Simulation summary

formula	symmetry	case	functional	closest beryllium–arsenic distance, charge state -1 [Å]	Δr(Be) from the lattice site, q = -1 [Å]
Ga7AlAs8	F-43m	Be on Ga's site, an ordered alloy, on the 4a site with 4 As neighbours at a mean 2.46 Å	DFT-HSE06	2.28	0.03